Task: estimate the binary-encounter-Bethe (BEB) theory on Hartree-Fock orbitals with an ωB97M-V threshold result for gaseous AlH2(OH2) (name: aquadihydridoaluminium) (remark: not checked against measurements).
Answer: Maxwellian-averaged ionization rate coefficient at an electron temperature of 2 eV 1.2e-15 m³/s, Maxwellian-averaged ionization rate coefficient at an electron temperature of 3 eV 5.3e-15 m³/s, Maxwellian-averaged ionization rate coefficient at an electron temperature of 5 eV 2.1e-14 m³/s and Maxwellian-averaged ionization rate coefficient at an electron temperature of 10 eV 7.2e-14 m³/s

Task: estimate the binary-encounter-Bethe (BEB) theory on Hartree-Fock orbitals with an ωB97M-V threshold result for gaseous C2F5CH2OH (name: 2,2,3,3,3-pentafluoro-1-propanol) (remark: not checked against measurements).
Answer: Maxwellian-averaged ionization rate coefficient at an electron temperature of 2 eV 3.8e-17 m³/s, Maxwellian-averaged ionization rate coefficient at an electron temperature of 3 eV 4.8e-16 m³/s, Maxwellian-averaged ionization rate coefficient at an electron temperature of 5 eV 5e-15 m³/s and Maxwellian-averaged ionization rate coefficient at an electron temperature of 10 eV 4.1e-14 m³/s

Q: What does binary-encounter-Bethe (BEB) theory on Hartree-Fock orbitals with an ωB97M-V threshold give for gaseous SbOF2 (name: difluorooxoantimony) (remark: not checked against measurements)?
A: The Maxwellian-averaged ionization rate coefficient at an electron temperature of 2 eV is 3.8e-17 m³/s, the Maxwellian-averaged ionization rate coefficient at an electron temperature of 3 eV is 4.6e-16 m³/s, the Maxwellian-averaged ionization rate coefficient at an electron temperature of 5 eV is 4.2e-15 m³/s and the Maxwellian-averaged ionization rate coefficient at an electron temperature of 10 eV is 3e-14 m³/s.

Q: What does binary-encounter-Bethe (BEB) theory on Hartree-Fock orbitals with an ωB97M-V threshold give for gaseous MoEt (name: ethylmolybdenum) (remark: not checked against measurements; Hartree-Fock's electronic state may differ from DFT's)?
A: The Maxwellian-averaged ionization rate coefficient at an electron temperature of 2 eV is 1.1e-15 m³/s, the Maxwellian-averaged ionization rate coefficient at an electron temperature of 3 eV is 5.6e-15 m³/s, the Maxwellian-averaged ionization rate coefficient at an electron temperature of 5 eV is 2.6e-14 m³/s and the Maxwellian-averaged ionization rate coefficient at an electron temperature of 10 eV is 1.1e-13 m³/s.